1. SrZn2F6 (strontium zinc fluoride) [P-31m]: DFT (r2SCAN) shear elastic modulus 26 GPa, Young's modulus of elasticity 71 GPa
2. Y4NiRh3BiTe3 [R3m]: r2SCAN+rVV10 shear elastic modulus 51 GPa, Young's modulus of elasticity 131 GPa
3. (BF3)(SOClF)(CF4)2 [P1]: r2SCAN+D4 shear elastic modulus 3 GPa, Young's modulus of elasticity 7 GPa
4. Li-Y-Mg compound LiYMg8 [P3m1]: DFT (r2SCAN) shear elastic modulus 19 GPa, Young's modulus of elasticity 48 GPa
5. YAsO3 [P2_1/c]: DFT (r2SCAN) shear elastic modulus 54 GPa, Young's modulus of elasticity 136 GPa
6. RaIn4Se7 [C2/c]: DFT (r2SCAN) shear elastic modulus 9 GPa, Young's modulus of elasticity 24 GPa
7. MgMo3Te4I4 [R3m]: r2SCAN+rVV10 shear elastic modulus 21 GPa, Young's modulus of elasticity 52 GPa
8. Cs2ZnSnTe4 [I-42m]: r2SCAN+rVV10 shear elastic modulus 11 GPa, Young's modulus of elasticity 29 GPa